{"formula": "(11-20)-oriented rhombohedral RbCrF6 surface", "sg": "R-3", "case": "thickness t = 7.5 Å", "xc": "rMS-RPBEl", "net magnetization [μB per atom]": 0.12}
{"formula": "monoclinic ZnAl4O7", "sg": "C2/c", "case": "neutral vacant oxygen site (Va_O) (site 1 of 4), 48-atom supercell, elemental reference states", "xc": "PBEsol", "formation enthalpy [eV]": 6.38}
{"formula": "tetragonal LaRh2GaGe", "sg": "I4mm", "case": "neutral gallium on the germanium site (Ga_Ge), 25-atom supercell, elemental reference states", "xc": "r2SCAN", "formation enthalpy [eV]": 0.24}
{"formula": "La2Pd2Bi", "sg": "P4/mbm", "case": "neutral Bi-on-Pd antisite, 30-atom cell", "xc": "r2SCAN+SOC", "density of electronic states g(E) within roughly 0.4 eV on either side of the Fermi level [states/eV per atom]": 0.542}
{"formula": "PuOs2Si2", "sg": "I4/mmm", "case": "(100) surface, 8.2 Å film", "xc": "LDA", "net magnetization [μB per atom]": 1.00}
{"formula": "cubic Mn2CoSn", "sg": "F-43m", "xc": "HSE06", "density of electronic states g(E) within roughly 0.2 eV on either side of the Fermi level [states/eV per atom]": 0.115, "DOS spin polarization near E_F [%]": 99.98, "maximum local spin moment [Bohr magnetons]": 3.918}
{"formula": "palmierite-type Ba3Nb2O8", "xc": "EV93", "theoretical largest gap near E_F [eV]": 5.080, "theoretical energy separation between the highest filled and lowest empty states [eV]": 5.080}
{"formula": "orthorhombic MnSbS2Cl", "sg": "Pnma", "xc": "revPBE0", "remark": "not the ground state", "theoretical largest gap near E_F [eV]": 2.911, "theoretical energy separation between the highest filled and lowest empty states [eV]": 2.911, "maximum local spin moment [Bohr magnetons]": 4.592}
{"formula": "(100)-oriented orthorhombic MgCd2S3 surface", "sg": "Cmc2_1", "case": "thickness t = 6.1 Å", "xc": "r2SCAN", "electron affinity χ [eV]": 3.59}
{"formula": "triclinic AgLiCdSiSe2S2", "sg": "P1", "xc": "PET-OMAD-S+D3(BJ) (machine-learned potential)", "mean atomic volume [Å3/atom]": 21.4}
{"formula": "wolframite-type ZnMoO4", "case": "selenium substitutional on molybdenum (Se_Mo), sublattice concentration 1/4", "xc": "HSE06", "theoretical largest gap near E_F [eV]": 3.376, "theoretical energy separation between the highest filled and lowest empty states [eV]": 3.376, "experimental value": "undoped ZnMoO4 (wolframite, P2/c): band gap = 3.22 eV"}
{"formula": "monoclinic Ca3Pd4Sn2", "sg": "C2/m", "xc": "r2SCAN", "remark": "doubtful", "density of electronic states g(E) within roughly 0.2 eV on either side of the Fermi level [states/eV per atom]": 0.410}